PbZrO3 (Pbam), interstitial Pt
functional: DFT-HSE06
remark: this charge state isn't settled
nearest-neighbour distance dNN of Pt (neighbour: O), charge -4: 2.56 Å